Calculated properties

[r²SCAN+SOC] tetragonal Sr₄SbAsO [I4mm], electron transport: 300 K Seebeck coefficient when doped to 1e+18 carriers per cubic centimeter = -352 uV/K, 300 K Seebeck coefficient when doped to 1e+19 carriers per cubic centimeter = -168 uV/K, 300 K Seebeck coefficient when doped to 1e+20 carriers per cubic centimeter = -51 uV/K